ordered Sn0.125Ge0.125Si0.75 in Pmm2, orthorhombic (pressure: 4 GPa) was studied in PET-OMAD-S (machine-learned potential), where its mean atomic volume equals 21 A^3/atom.